Computed values

a Ta₂MoGe₂Si₄(001) slab [C2, No. 5] (t_film = 19.8 Å) was studied in DFT-r2SCAN, where its surface formation energy equals 2.0 J/m2.

MgLa3Al2 [P4/mmm] was studied in PET-MAD-S 1.6 (machine-learned potential), where its lowest ω_opt(Γ) (< 0 if imaginary) equals 58.42 cm-1.

Within DFT-r2SCAN, a Li₄CuNBr₂(100) slab [Immm, No. 71] (t_film = 3.6 Å) is found to have an E_vac − E_CBM of 2.6 eV.

a Nb₂Pt₃(001) slab [Immm, No. 71] (t_film = 21.2 Å) was studied in DFT-r2SCAN, where its surface formation energy equals 2.6 J/m2.

Within DFT-PBEsol, indium at the aluminum position (site 2 of 3) in La₂Au₃AgAl₄ [C222, No. 21] (substituted fraction x = 1/12) is found to have a density of states within about 0.4 eV of the Fermi energy of 0.544 states/eV per atom.

PtAg₈ [I4/mmm, No. 139] was studied in PET-OMAD-S (machine-learned potential), where its incompressibility equals 127 GPa.

WSb₂S [C2/m, No. 12] was studied in N12 (remark: doubtful: it includes the strain energy of another functional's geometry), where its ΔEf equals -0.3 eV atom⁻¹.

The (101) surface of Cu2ZnCl4 [I-42m] (4.7 Å film) was studied in DFT-HSE06, where its calculated minimum vertical band gap equals 3.858 eV.

a CsKCd₂P₂(11-20) slab [P-3m1, No. 164] (t_film = 6.6 Å) was studied in DFT (LDA), where its E_vac − E_CBM equals 3.4 eV.

Within PET-OMat-S (machine-learned potential), a Ta₂IrAl₃(10-10) slab [P6₃/mmc, No. 194] (t_film = 13.3 Å) is found to have a surface formation energy of 1.8 J/m2.

a Sr₂AgBi(110) slab [Fm-3m, No. 225] (t_film = 14.0 Å) was studied in TM (remark: doubtful: it includes the strain energy of another functional's geometry), where its surface formation energy equals 0.6 J/m2.

Within r2SCAN+rVV10, a Mg₃PdAl₃Ge₂(10-10) slab [P-62m, No. 189] (t_film = 5.8 Å) is found to have an E_vac − EF of 4.2 eV.

Within DFT-HSE06, the (100) surface of In5PAs4 [I4/mmm] (6.0 Å film) is found to have an E_vac − EF of 4.7 eV.

TaSi₂C₃ [I-4m2, No. 119] was studied in MS1, where its calculated bandgap energy equals 0.0 eV.

Within DFT-PBEsol, a Zr₂TaSiC₄(11-20) slab [P3m1, No. 156] (t_film = 8.5 Å) is found to have a density of states within about 0.2 eV of the Fermi energy of 0.303 states/eV per atom.

Silicon at the antimony position in SbAs₃Te₆ [P2₁/m, No. 11] (substituted fraction x = 1/4) was studied in DFT (LDA) (remark: doubtful: it includes the strain energy of another functional's geometry), where its substitution energy equals 0.7 eV.